Calculated properties

1. a-InGaZnO4 obtained at a quenching rate of 3 K ps⁻¹, O atom (neighbours Ga at 1.95 Å (which has 4 O), Ga at 2.00 Å (4 O), In at 2.07 Å (4 O), Zn at 2.11 Å (5 O); 2.44 Å from the defect) at an O vacancy (charge +2; the missing O was bonded to 2 In, 1 Ga and 1 Zn; nearest metals Zn at 2.0 Å, In at 2.4 Å, Ga at 2.6 Å, In at 2.8 Å and Zn at 3.2 Å): r²SCAN ΔSCF (remark: not checked against measurements; a learned potential made the glass; without the cell's charged background, about 0.2 eV higher per unit of positive charge) ΔE_B(O 1s) with respect to the pristine-film O average 1.10 eV